Cu2SiTe3 [Cc] was studied in r²SCAN (remark: another defect is cheaper), where its energy of the cheapest swap of two unlike atoms equals 1.28 eV.

Within r²SCAN, TlBiSe2 [R-3m] is found to have an energy of the cheapest swap of two unlike atoms of 1.37 eV.

Within r2SCAN+rVV10, Th3RuTe2 [C2/m] is found to have an energy of the cheapest swap of two unlike atoms of 0.87 eV.

Within r²SCAN, Fe13Ge2 [C2/m] (elements: metals) is found to have an energy of the cheapest swap of two unlike atoms of 0.18 eV.

Cu2GeTeS2 [Cc] (elements: metals) was studied in r²SCAN, where its energy of the cheapest swap of two unlike atoms equals 0.69 eV.

NaLuO2 [R-3m] was studied in r²SCAN, where its energy of the cheapest swap of two unlike atoms equals 0.93 eV.

Within r²SCAN, Ni3Ga [P63/mmc] (elements: metals) is found to have an energy of the cheapest swap of two unlike atoms of 0.96 eV.

Ti2Ni [Fd-3m] (elements: metals) was studied in DFT-LDA, where its energy of the cheapest swap of two unlike atoms equals 0.38 eV.

Within r²SCAN, Zr3GaC2 [P63/mmc] is found to have an energy of the cheapest swap of two unlike atoms of 4.81 eV.

Within r2SCAN+rVV10, KCuTe [P63/mmc] (remark: another defect is cheaper) is found to have an energy of the cheapest swap of two unlike atoms of 2.55 eV.

CuCdAlTe3 [Cm] was studied in r2SCAN+rVV10, where its energy of the cheapest swap of two unlike atoms equals 0.19 eV.

Cu2MgSiSe2S2 [C2] (elements: metals) was studied in r²SCAN, where its energy of the cheapest swap of two unlike atoms equals 0.36 eV.